Computed values

[HSE06 on HSE06+D3(BJ) geometries] amorphous HfO2 on single-layer WSe2, O atom (bonded to 1 H at 0.96 Å and 2 Hf at 2.13 Å; bonded to the added H; 1.6 Å into the amorphous HfO2 from the interface) at an O vacancy with added H (charge +3; 0.9 Å into the amorphous HfO2 from the interface) in a stack (remark: one small model of the interface; includes a wider rearrangement of the stack; an unsure alignment; atoms move off their sites; the passivant doesn't stay bonded at the defect): IAO-derived net atomic charge q(O) in the ground state = -0.76 e
[HSE06] HfO2/SiO2 on Si(110), O atom (bonded to 2 Si at 1.62 to 1.65 Å with an angle of 140°; 4.4 Å from the defect's centre; 0.6 Å into the amorphous SiO2 from the Si/SiO2 interface at the channel's lower face) at interstitial H (charge -1; 0.6 Å into the amorphous SiO2 from the SiO2/HfO2 interface nearest the channel's lower face) in a stack (remark: one small model of the interface): IAO-derived net atomic charge q(O) in the ground state = -0.89 e
[HSE06] Si4O5N2 on Si(001), O atom (bonded to 2 Si at 1.62 to 1.64 Å with an angle of 167°; 5.4 Å from the defect's centre; 0.5 Å into the amorphous Si4O5N2 from the interface) at an N vacancy (charge 0; spin moment 1 μB; 1.6 Å into the amorphous Si4O5N2 from the interface) in a stack (remark: one small model of the interface; the carrier is trapped on other atoms nearby): IAO-derived net atomic charge q(O) in the ground state = -0.89 e